{"formula": "Ba2SeH2", "sg": "I4/mmm", "case": "uniaxial strain ∥ [100]: -1.6%", "xc": "GGA-PBEsol", "remark": "doubtful: two programs disagree under PBEsol", "directionally averaged hole effective mass (harmonic mean) [mₑ]": 2.135}
{"formula": "Ba3MgTa2S9", "sg": "P-3m1", "xc": "r²SCAN", "directionally averaged hole effective mass (harmonic mean) [mₑ]": 0.588}
{"formula": "Al2SSe2", "sg": "Cc", "xc": "r²SCAN", "directionally averaged hole effective mass (harmonic mean) [mₑ]": 1.585}
{"formula": "NaLaTi2O6 (sodium lanthanum titanium oxide)", "sg": "P4/mmm", "case": "+2% biaxial strain parallel to (100), zero out-of-plane strain", "xc": "GGA-PBEsol", "remark": "doubtful", "directionally averaged hole effective mass (harmonic mean) [mₑ]": 1.228}
{"formula": "CaBSbO5", "sg": "P3121", "xc": "GGA-PBEsol", "remark": "doubtful", "directionally averaged hole effective mass (harmonic mean) [mₑ]": 1.728}
{"formula": "Ga2TeS", "sg": "R3m", "case": "-3% [1-100] uniaxial strain, lateral dimensions fixed", "xc": "rev-vdW-DF2", "remark": "doubtful", "directionally averaged hole effective mass (harmonic mean) [mₑ]": 0.275}
{"formula": "Cs-Au-Bi compound Cs2AuBi", "sg": "Cmcm", "case": "+3% isotropic strain within the (100) plane", "xc": "GAM", "remark": "doubtful", "directionally averaged hole effective mass (harmonic mean) [mₑ]": 1.143}
{"formula": "CO2", "sg": "P42/mnm", "case": "at 1.5 GPa", "xc": "r²SCAN", "remark": "doubtful", "directionally averaged hole effective mass (harmonic mean) [mₑ]": 2.424}
{"formula": "CaSnO3", "sg": "R-3", "xc": "r²SCAN", "remark": "doubtful", "directionally averaged hole effective mass (harmonic mean) [mₑ]": 2.277}
{"formula": "Si6H14O5", "sg": "C2", "case": "at 3 GPa", "xc": "HISS", "remark": "doubtful", "directionally averaged hole effective mass (harmonic mean) [mₑ]": 1.875}
{"formula": "MgZn3STe3", "sg": "R3m", "xc": "r²SCAN", "directionally averaged hole effective mass (harmonic mean) [mₑ]": 0.301}
{"formula": "C8H4N2Se2", "sg": "P2_1/c", "xc": "rVV10", "directionally averaged hole effective mass (harmonic mean) [mₑ]": 2.762, "Voigt–Reuss–Hill shear modulus [GPa]": 5.37, "aggregate Young's modulus Y (VRH) [GPa]": 14.44, "isotropic Poisson ratio (VRH)": 0.344}